DFT results

formula & system & functional & remark & binding energy of the Cu 2p3/2 photoemission line (zero at the Fermi level, calibrated using one measured line) [eV] & Cu 2p3/2 core-level shift with respect to the substrate line [eV] \\
\hline
bare Cu(111) surface & surface Cu atom (bonded to 9 Cu, and to F of the adsorbate; 0.1 Å above the adsorbate-free surface's top heavy atom; one of 2 alike) beside intact adsorbed AlF3, surface coverage 1.14 nm⁻² & RPBE ΔSCF on r2SCAN+rVV10 geometries & its lab check passed, but had no case like this & 932.49 & -0.32 \\